{"compound": "SiH2(NEt2)2 adsorbed on 4H-SiC(0001), with one H on each top Si atom", "system": "coverage 0.64 per nm², intact", "method": "r2SCAN+rVV10", "minimum nonbonded H(ads)···H(surf) distance [Å]": 2.36}